Within binary-encounter-Bethe (BEB) theory on G0W0 levels//ωB97X-D3(BJ), gaseous CrCl2 (name: chromium dichloride) (remark: not checked against measurements) is found to have an electron-impact ionization rate coefficient (Maxwellian electrons, kT = 2 eV) of 2.2e-16 m³/s, an electron-impact ionization rate coefficient (Maxwellian electrons, kT = 3 eV) of 2.1e-15 m³/s, an electron-impact ionization rate coefficient (Maxwellian electrons, kT = 5 eV) of 1.4e-14 m³/s and an electron-impact ionization rate coefficient (Maxwellian electrons, kT = 10 eV) of 7.4e-14 m³/s.